Simulation summary

CdS (P-6m2, #187) / PBE+D3 / energy relative to the wurtzite structure 305.5 meV/atom
rock-salt InN (Fm-3m) / GFN1-xTB (tight binding) / energy relative to the wurtzite structure 124.7 meV/atom